Computed values

[PET-OMat-S (machine-learned potential)] LaCu3 (#166) (remark: without LO-TO splitting): highest-frequency Γ mode without LO–TO splitting = 208 cm-1
[HSE06] La3InO (#123): formation enthalpy = -1.35 eV atom⁻¹
[PET-OMat-S (machine-learned potential)] Mg3HfTi2Zr3Pd3 (#35): formation enthalpy = -0.37 eV atom⁻¹
[r²SCAN] Be3ZnS2Se2 (#160), ε_biax = -1.5% in the (0001) plane: a-axis length = 3.582 Å, lattice constant c = 36.12 Å, ρ_calc = 3.904 g cm⁻³, ⟨d_NN⟩ = 2.167 Å, shortest center-to-vertex distance in the Be coordination polyhedron = 2.096 Å, distance from Be to its farthest first-shell neighbor = 2.217 Å